DFT (PBEsol) gives V$_{2}$PdN (R3m) an elastic stiffness constant C$_{13}$ of 165.7 GPa, an elastic stiffness constant C$_{33}$ of 415.0 GPa, an elastic stiffness constant C$_{44}$ of 77.25 GPa, a polarization-averaged intraband plasma energy of 3.908 eV, an unscreened plasma energy in the basal plane of 4.246 eV and a Drude plasma energy ħω_p along the c axis of 3.125 eV.
HSE06 hybrid DFT predicts that MgPtPd$_{2}$ (P4/mmm) has an elastic stiffness constant C$_{13}$ of 140.2 GPa, an elastic stiffness constant C$_{33}$ of 197.8 GPa, an elastic stiffness constant C$_{44}$ of 77.48 GPa, a ν (Hill average) of 0.354, a longitudinal sound velocity v$_{l}$ (polycrystalline) of 4.340 km s⁻¹ and a S-wave velocity of the polycrystalline material of 2.061 km s⁻¹.